Compound & Space group & Case & Functional & Remark & Net spin moment of the cell [μB] & Largest spin moment on one atom [μB] \\
\hline
L12 Pd3Sn & - & Sn-site Ru, substituted fraction x = 1/8 & r2SCAN+rVV10 & doubtful: the moment doesn't fit the electron count, so bands are partly filled on this k-mesh & 4.297 & 2.614 \\
tin sulfide (SnS2) & I-42d & Sn-site Al, substituted fraction x = 1/10 & LAK & - & 1 & 0.100 \\
M'-type GdTaO4 & - & Ta-site Re, substituted fraction x = 1/4 & r²SCAN & - & 30 & 6.763 \\
lithium magnesium ruthenium oxide (Li2MgRuO4) & P2/m & neutral Ru vacancy, supercell size: 32 atoms & r²SCAN & - & 8 & 1.762 \\
InGa3N2As2 & P3m1 & neutral As vacancy (next to 3 Ga and 1 In), supercell size: 32 atoms & GGA-PBEsol & doubtful: the moment doesn't fit the electron count, so bands are partly filled on this k-mesh & 1.103 & 0.096 \\
HfGeO4 & C2/c & Hf-site Ag, substituted fraction x = 1/4 & mBEEF & - & 1 & 0.326 \\
strontium lanthanum indium telluride (Sr2LaInTe4) & P2/m & neutral Sr vacancy (site 1 of 2), supercell size: 32 atoms & r²SCAN & doubtful: the moment doesn't fit the electron count, so bands are partly filled on this k-mesh & 1.001 & 0.137 \\
rubidium cobalt iodide (Rb2CoI4) & P2_1/m & neutral Co self-interstitial, supercell size: 28 atoms & WC & - & 13 & 2.270 \\